First-principles data

monoclinic Ga₂O₃, substitutional As on the Ga site, octahedral Ga site, neutral / DFT (r2SCAN) / As displacement from the ideal lattice site: 0.12 Å
zincblende AlP, substitutional As on the P site, neutral / DFT (r2SCAN) / As displacement from the ideal lattice site: 0.00 Å
MgO (space group Fm-3m), As on Mg's site, charge +1 / DFT (r2SCAN) / As displacement from the ideal lattice site: 0.00 Å